Computed values

* bare NiSi(010), in the setting Pnma, whose b is the shortest axis, surface Ni atom (bonded to 4 Si, and to Hf of the adsorbate; 0.1 Å below the adsorbate-free surface's top heavy atom) beside intact adsorbed Hf(NMe2)4, coverage 0.44 per nm²: PBEsol ΔSCF on r2SCAN+rVV10 geometries (remark: its lab check passed, but had no case like this; the thin slab distorts; the surface is metastable, as it has a lower form; partly dissociated, with a bond stretched by over 18%; its calibration, in a metal, may not carry over) core-level Ni 2p3/2 binding energy (from the Fermi level, calibrated to one measured line) 853.03 eV